Calculated properties

B3LYP-D4/C-PCM with 12 explicit outer waters run on aqueous [Ga(C4H5NO4)(H2O)3]⁺, octahedral, singlet, ligand bound by 1 amine N and 2 carboxyl O; ligand, in any protonation state: L-aspartate finished: mean gallium–carboxyl oxygen bond length = 1.994 angstrom, ⟨r(Ga–N_amine)⟩ = 2.041 angstrom, average Ga–Ow bond distance = 2.012 angstrom, number of H-bonds donated by the solute to the outer waters = 8, total number of HBs accepted from the outer solvating waters = 4